Within r2SCAN molecular dynamics, the recoil ejection of HfCl from the surface of aminated monoclinic HfO2(001), with 3.8 bridging NH2 and 3.8 bridging OH per nm², then modified (NH2 replaced by Cl: 0.9 per nm²) (17.14 eV recoil of HfCl as a whole along the outward surface normal, 5 Hf-O bonds to the surface, Hf 2.54 Å below the highest atom, 1.06 nm² cell, 0 K, single trajectory, departing fragment = kicked atoms plus any ligands still attached, minus any atoms that broke away) (remark: may be off, as the trajectory didn't conserve energy well) is found to have a retarding force on the leaving fragment at 119.8 fs of 2.52 eV/Å, a retarding force on the leaving fragment at 142.3 fs of 1.39 eV/Å, a retarding force on the leaving fragment at 167.8 fs of -0.41 eV/Å, a retarding force on the leaving fragment at 194.8 fs of 1.87 eV/Å, a retarding force on the leaving fragment at 221.8 fs of 0.62 eV/Å and a retarding force on the leaving fragment at 251.8 fs of -0.24 eV/Å.